Simulation summary

Q: What does DFT (PBEsol) give for hexagonal MnSb?
A: The magnetic moment per atom is 1.44 μB/atom.
As measured, MnSb (P63/mmc) has a saturation moment per atom of 1.76 μB (0 K).

Task: estimate the hybrid DFT (HSE06) result for Mg2Cd4S3Se3 [#156] (on the lattice of Mg2Zn4S3Se3).
Answer: calculated minimum direct band gap 2.352 eV

Q: What does revPBE give for Ni4HCl [#10]?
A: The cell volume per atom is 12.8 Å³/atom.

Q: What does PBE+U give for Sr2EuCu8Pb3 [#58]?
A: The largest local spin magnetic moment μ_spin is 6.740 μ_B.

Task: estimate the DFT (PBEsol) result for Mn2Co2PdNi3 [Pmm2].
Answer: E_f -0.01 eV atom⁻¹

Q: What does r²SCAN+rVV10 give for RbAu [#221] (on the lattice of CsAu)?
A: The Hill-averaged shear modulus GH is 7.38 GPa, the VRH Young's modulus is 17.63 GPa, the elastic stiffness constant C11 is 19.56 GPa, the elastic stiffness constant C12 is 4.67 GPa and the elastic stiffness constant C44 is 7.33 GPa.

Task: estimate the SevenNet-l3i5 (machine-learned potential) result for Zn6SnO8 [Fm-3m] (remark: without LO-TO splitting).
Answer: top zone-centre optical mode 543 cm-1

Task: estimate the DFT (PBEsol) result for ZrNb2N3 [P-3m1].
Answer: average DOS within approximately ±0.2 eV of the Fermi level 0.419 states/eV per atom

Q: What does DFT (r2SCAN) give for HoFe2Sn2 [#139] (on the lattice of HoRu2Sn2)?
A: The average DOS within approximately ±0.2 eV of the Fermi level is 1.423 states/eV per atom, the spin polarisation of the electronic states near the Fermi level is -76.99 % and the largest local spin magnetic moment μ_spin is 3.795 μ_B.

Task: estimate the DFT (PBE) result for ordered GaP0.5As0.5 [#115].
Answer: lattice parameter along the a axis 3.979 Å, lattice parameter c 11.23 Å, density 4.582 g/cc and average nearest-neighbor distance 2.428 Å

Task: estimate the DFT (PBEsol) result for ordered Hf0.5Ti0.5O2 [#11] (remark: without LO-TO splitting).
Answer: top zone-centre optical mode 982 cm-1

Task: estimate the DFT (PBEsol) result for MoCuAl10 [R-3].
Answer: average DOS within approximately ±0.4 eV of the Fermi level 0.498 states/eV per atom

Q: What does DFT (PBEsol) give for AlMn [#123] (remark: not the ground state)?
A: The average DOS within approximately ±0.4 eV of the Fermi level is 1.392 states/eV per atom and the largest local spin magnetic moment μ_spin is 1.559 μ_B.
In the lab, AlMn (τ, P4/mmm) shows an ordered moment of 1.94 μB (for Mn).

Task: estimate the DFT-LDA result for ReFe3Ge8 [#21].
Answer: calculated bandgap 0.00 eV

Task: estimate the SevenNet-0 (machine-learned potential) result for Ti2N2O [Cmc21].
Answer: minimum optical phonon frequency ω_min at the Γ point (imaginary modes negative) 121.5 cm-1

Q: What does PBE+D3(BJ) give for SiO2 [#5] (-1% uniaxial strain along [010]) (remark: doubtful)?
A: The harmonic average of the effective mass of holes over crystal directions is 4.707 m₀.